Simulation summary

Q: What does DFT-r2SCAN give for HfSi2O6 in C2/c, #15?
A: The maximum polar LO phonon wavenumber is 1195 1/cm.